MoReSe3S, ultrathin sheet, uniaxial strain of +2.4% parallel to the shortest primitive vector, no Poisson relaxation by DFT-PBEsol -> mean distance to the nearest neighbour 2.456 Å, height between the outermost atoms 3.546 Å, shortest distance from Se to its first shell of neighbours 2.485 Å, longest distance from Se to its first shell of neighbours 2.568 Å
AlZr2NbO8 (I-4, tetragonal), [001] axis strained uniaxially by -3% by DFT-PBEsol (remark: doubtful) -> hole mass (harmonic mean over directions) 1.256 m_e
ordered CdS0.75Se0.25 (Amm2, orthorhombic), [010] axis strained uniaxially by +1.5% by DFT (r2SCAN) -> calculated band gap 1.21 eV
In3Al2GaN6 (P31m, trigonal) by PET-OMat-S (machine-learned potential) -> volume 13.5 Å³/atom
ordered AlP0.5As0.5 (R3m, rhombohedral) by DFT (r2SCAN) -> volume 21.7 Å³/atom
BeCd2ZnSe4 (Pm, monoclinic), (100)-plane biaxial strain: +1.5% by revPBE -> hole mass (harmonic mean over directions) 0.299 m_e
Zn4SnGeSi2N8 (P1, triclinic), [100] axis strained uniaxially by -3% by DFT-PBE -> calculated smallest direct gap 1.953 eV
WMoSe2Te2 (P3m1, trigonal) by PBE+D3(BJ) (remark: without LO-TO splitting) -> highest zone-center phonon frequency 320 cm-1